At the r2SCAN+rVV10 level, the ligand transfer F* + SiCl(CH3)3 → Cl* + SiF(CH3)3, which hands Cl to a top Al atom (originally bonded to 5 F) on α-AlF3(01-12) at its fivefold-coordinated site (1.92 nm² cell) (remark: the ligand ends on another atom) shows a Cl···Al distance in the product between the atoms meant to bond of 3.83 Å.